{"formula": "TbNi4Si", "sg": "Cmmm, #65", "case": "+1% (001) biaxial strain", "xc": "PBE", "volume per atom [Å3/atom]": 14}